an O vacancy with 2 N in place of 2 O beside it near the interface of monoclinic HfO2(001) on amorphous SiO2 (0.7 Å into the monoclinic HfO2 from interface 1) was studied in HISS (remark: one site in one model; involves a charge at which two N have bonded as N2 or its anion; the defect moves or rebonds away from this site; a nearby site is lower; a lower state of another sort isn't counted; the same calculation in HSE06 missed its lab check), where its transition level above valence band of monoclinic HfO2 (+5/+2) equals 2.08 eV.